Calculated properties

| Compound | Functional | Remark | Result |
|---|---|---|---|
| I-42d AgInS2(103) on R-3m NaN3(01-12) | r2SCAN+rVV10 | - | separation work 0.43 J/m²; minimum interfacial distance 2.29 angstrom; interfacial dipole 2.11 eV |
| Pm-3m ZrRh3(100) on P63/mmc Ru2B3(10-12) | r2SCAN+rVV10 | - | separation work 4.89 J/m²; minimum interfacial distance 1.97 angstrom; contact potential -0.28 eV |
| cubic Ca(111)/tetragonal CdSiAs2(110) junction | r2SCAN+rVV10 | this method failed a lab check: work of separation | separation work 1.78 J/m² |
| orthorhombic FeAl6(001)/orthorhombic ZrPtGe(100) junction | r2SCAN+rVV10 | - | separation work 3.70 J/m²; minimum interfacial distance 2.46 angstrom; contact potential 0.72 eV |